{"compound": "Zr2Co2Zn", "space_group": "Immm", "system": "(112)-oriented surface", "method": "r²SCAN", "surface energy [J/m2]": 1.86}